{"formula": "monoclinic Ge2HfN4", "sg": "#9", "case": "+1.5% (100) biaxial strain, out-of-plane dimension fixed", "xc": "SevenNet-0 (machine-learned potential)", "strain energy per atom [meV/atom]": 5.554, "mean biaxial stress (tension positive) [GPa]": 4.709}